Within PBEsol+D3, tetragonal SnAg2CaTe4 (I-42m, No. 121) is found to have an electron band mass of 0.12 m_e.

Within r2SCAN+D3(BJ), C14H14Cl2N2OZn (P-1) (at 2 GPa) (remark: doubtful) is found to have an electron band mass of 7.12 m_e.

trigonal BeNa2GeSb2 (P3m1, No. 156) was studied in r2SCAN, where its electron band mass equals 0.31 m_e.

Within r2SCAN, tetragonal MgLiAsO4 (I-4, No. 82) is found to have an electron band mass of 0.50 m_e.

Within r2SCAN+D4, monoclinic C10H10Br6IN2P (C2/m, No. 12) is found to have an electron band mass of 0.82 m_e.

orthorhombic CdAu2SiS4 (Pmn2_1, No. 31) was studied in PBEsol, where its electron band mass equals 0.44 m_e.

orthorhombic InB3N4 (Amm2, No. 38) ((010) in-plane biaxial strain of +1.5%, no out-of-plane cell relaxation) was studied in mTASK, where its electron band mass equals 0.37 m_e.

Within r2SCAN, monoclinic C2H4N2Se2 (P2_1/c, No. 14) is found to have an electron band mass of 1.09 m_e.

Within r2SCAN, monoclinic YLaSi2O7 (C2/m, No. 12) (ordered, space group C2, 67% unlike pairs) is found to have an electron band mass of 0.61 m_e.

When unstrained ZnSiP2 (I-42d) is measured, the electron mass is 0.11 m_e. chalcopyrite-type zinc silicon diphosphide (biaxially strained by -1.6% in the (001) plane) was studied in TASK, where its electron band mass equals 0.32 m_e.

monoclinic Al2InAs3 (Cc, No. 9) was studied in r2SCAN, where its electron band mass equals 0.10 m_e.

Within r2SCAN, cubic Cs6TeSO8F2 (F-43m, No. 216) (biaxially strained by -3% in the (111) plane) is found to have an electron band mass of 0.88 m_e.